{"formula": "wurtzite GaN", "sg": "P63mc", "case": "W on Ga's site, charge +2, spin 1/2, about Cs symmetry, nucleus: Ga with 4 N at 1.92 to 2.01 Å, 3.23 Å from the atom with the most spin", "xc": "PBEsol on HSE06 geometries", "⁶⁹Ga quadrupole coupling constant [MHz]": 24.0, "Voronoi atomic spin population ρ [electrons]": 0.017}
{"formula": "monoclinic Ga2O3", "case": "Ti(Ga)-Al(Ga) complex, charge 0, spin 1/2, on the Ga site with 6 O at a mean 2.00 Å and the Ga site with 6 O at a mean 2.00 Å, about C1 symmetry, nucleus: Ga with 4 O at 1.83 to 1.87 Å, 3.44 Å from the atom with the most spin", "xc": "r2SCAN on HSE06 geometries", "⁶⁹Ga quadrupole coupling constant [MHz]": 15.0, "Voronoi atomic spin population ρ [electrons]": 0.001}